PBEsol on rescaled r2SCAN geometries gives a free-standing 1.1 nm thick (100) film of CuAl2 [I4/mcm] (11 atomic layers, both faces Al-terminated and cut 1.09 Å above the next Al layer, with 3.5 H atoms/nm² adsorbed in an ordered layer on the top face, 300 K, current along [001]) (remark: not checked against measurements; partly reconstructed from the ideal cut) a ballistic-limit G/W of 11.8 G₀/nm, a ballistic conductance per unit area of 0.826 ×10¹⁵ S/m², a Sharvin conductance per unit area relative to the bulk value of 0.723, a σ/σ_bulk (same constant τ) of 0.549 and a ballistic conductance relative to the clean film along the same crystal direction of 0.816. RPBE on rescaled r2SCAN geometries predicts that a free-standing 1.06 nm thick (100) film of TiN [Fm-3m] (5 atomic layers, with 5.6 F atoms/nm² adsorbed in an ordered layer on the top face, 300 K, current along [011]) (remark: not checked against measurements) has a ballistic conductance per unit width for a Fermi level shift of -0.2 eV of 12.8 G₀/nm, a ballistic conductance per unit width for a Fermi level shift of -0.1 eV of 13.5 G₀/nm, a ballistic conductance per unit width for a Fermi level shift of +0.1 eV of 16.0 G₀/nm and a ballistic conductance per unit width for a Fermi level shift of +0.2 eV of 16.5 G₀/nm. RPBE on rescaled r2SCAN geometries gives a freestanding 0.67-nm-thick (0001)-oriented thin film of hexagonal Re [P6₃/mmc, hexagonal] (3 atomic layers thick, [11-20] transport direction, T = 300 K) (remark: not checked against measurements) a ballistic-limit G/W of 15.5 G₀/nm, a ballistic conductance per unit area of 1.78 ×10¹⁵ S/m², a Sharvin conductance per unit area relative to the bulk value of 1.61 and a σ/σ_bulk (same constant τ) of 1.63. RPBE on rescaled r2SCAN geometries predicts that a freestanding 2.29-nm-thick (110)-oriented thin film of cubic PtAl₂ [Fm-3m, cubic] (11 atomic layers thick, [001] transport direction, T = 300 K) (remark: not checked against measurements) has a ballistic conductance per unit width for a Fermi level shift of -0.2 eV of 21.6 G₀/nm, a ballistic conductance per unit width for a Fermi level shift of -0.1 eV of 21.5 G₀/nm, a ballistic conductance per unit width for a Fermi level shift of +0.1 eV of 19.7 G₀/nm and a ballistic conductance per unit width for a Fermi level shift of +0.2 eV of 18.8 G₀/nm. DFT (r2SCAN) gives a free-standing 2.2 nm thick (110) film of Os2Al3 [I4/mmm] (10 atomic layers, 300 K, current along [1-1-1]) (remark: not checked against measurements) a ballistic conductance per unit width for a Fermi level shift of -0.2 eV of 10.5 G₀/nm, a ballistic conductance per unit width for a Fermi level shift of -0.1 eV of 8.97 G₀/nm, a ballistic conductance per unit width for a Fermi level shift of +0.1 eV of 7.59 G₀/nm and a ballistic conductance per unit width for a Fermi level shift of +0.2 eV of 6.95 G₀/nm. RPBE on rescaled r2SCAN geometries gives a freestanding 1.3-nm-thick (0001)-oriented thin film of hexagonal TaN [P-6m2, hexagonal] (thickness 9 atomic layers, two Ta-terminated surfaces, plus an ordered top-side Cl adlayer, areal density 6.7 at./nm², T = 300 K, I ∥ [1-100]) (remark: not checked against measurements; a slightly lower magnetic state may exist; the adsorbed atoms are so close that they probably repel and overlap) a ballistic-limit G/W of 4.72 G₀/nm, a ballistic conductance per unit area of 0.279 ×10¹⁵ S/m², a Sharvin conductance per unit area relative to the bulk value of 6.75 and a σ/σ_bulk (same constant τ) of 5.59. RPBE on rescaled r2SCAN geometries predicts that a freestanding 0.36-nm-thick (110)-oriented thin film of cubic Al₂Sc [Fd-3m, cubic] (thickness 3 atomic layers, two Al-terminated surfaces, T = 300 K, I ∥ [001]) (remark: not checked against measurements) has a ballistic-limit G/W of 2.58 G₀/nm, a ballistic conductance per unit area of 0.555 ×10¹⁵ S/m², a Sharvin conductance per unit area relative to the bulk value of 1.06, a σ/σ_bulk (same constant τ) of 1.02 and a majority-spin ballistic conductance fraction G_maj/(G_maj + G_min) of 55 %. DFT (r2SCAN) gives a free-standing 1.88 nm thick (001) film of IrSi [Pnma] (24 atomic layers, both faces Si-terminated and cut 0.89 Å above the next Ir layer, 300 K, current along [100]) (remark: not checked against measurements) a ballistic conductance per unit width for a Fermi level shift of -0.2 eV of 4.19 G₀/nm, a ballistic conductance per unit width for a Fermi level shift of -0.1 eV of 4.38 G₀/nm, a ballistic conductance per unit width for a Fermi level shift of +0.1 eV of 3.29 G₀/nm and a ballistic conductance per unit width for a Fermi level shift of +0.2 eV of 3.32 G₀/nm.